- Al2InScN4 in I-4: PW91 calculated energy gap 2.45 eV
- Nb3TaAs2P2 in Cm, -1.6% uniaxial strain along [010]: GGA-PBE energy difference ΔE with respect to the unstrained lattice 2.830 meV atom⁻¹, applied uniaxial stress (σ > 0 for tension) -3.366 GPa